compound	system	method	remark	closest O(ads)–Mo(surf) contact [Å]	closest C(ads)–Mo(surf) contact [Å]	longest O–C bond in the adsorbed species [Å]	length of the O–H bond in the adsorbed state [Å]
COOH adsorbed on Mo(110) already carrying 5.3 Br adatoms per square nanometre	periodic surface cell of 1.12 square nanometres	rev-vdW-DF2	the layer rearranges into a higher form than its reference, and a lower one may exist	2.16	2.17	1.38	0.98